Calculated properties

formula & space group & system & functional & result \\
\hline
Ti3WAl2 & P-3m1 & - & PET-MAD-S 1.6 (machine-learned potential) & volume per atom 15.9 Å^3/atom \\
Hf2SnN MAX phase & P63/mmc & - & DFT (LDA) & theoretical band gap 0.00 eV \\
YCuGe & P63mc & on the lattice of YAuGe & MACE-MPA-0 (machine-learned potential) & lowest optical phonon frequency at Γ (imaginary shown as negative) 66.20 cm^-1 \\
ordered Hf0.2Zr0.8Se2 & P-3m1 & - & rVV10 & volume per atom 26.0 Å^3/atom \\